{"formula": "TlMnF4·H2O", "sg": "C2/c", "xc": "r2SCAN+U", "nearest neighbours (O–H) [Å]": 0.98, "nearest neighbours (H–F) [Å]": 1.70, "nearest neighbours (Mn–F) [Å]": 1.82, "nearest neighbours (Tl–F) [Å]": 2.71}
{"formula": "monoclinic PdHfSe2", "sg": "P2_1/c, #14", "xc": "r2SCAN+rVV10", "nearest neighbours (Pd–Se) [Å]": 2.52, "nearest neighbours (Hf–Se) [Å]": 2.63}